## hexagonal lanthanum(III) oxide (P-3m1, no. 164), (11-20) biaxial strain, ε = -4.5%
HSE06 results
theoretical band gap: 5.03 eV
experiment: unstrained La2O3 (P-3m1): band gap = 5.4 eV

## GaAl3PAs3 (R3m, no. 160), ε_biax = +2% in the (0001) plane, all other strains zero
PBEsol results
theoretical band gap: 1.07 eV

## SbScSe2Te (R3m, no. 160)
r2SCAN results
theoretical band gap: 0.66 eV

## ordered WSe0.5Te1.5 (P3m1, no. 156), -2.4% [11-20] uniaxial strain
PBE results
theoretical band gap: 0.73 eV

## ordered PdGe0.5Si0.5 (Pmma, no. 51)
LDA results
theoretical band gap: 0.00 eV

## ordered Sn0.75Si0.25O2 (P3m1, no. 156)
HSE06@PBE results
theoretical band gap: 3.57 eV

## TaVO5 (I4mm, no. 107), with the lattice vectors of TaNbO5
B3LYP results
theoretical band gap: 1.52 eV

## RbAlSiO4 (P63)
PBE results
theoretical band gap: 4.53 eV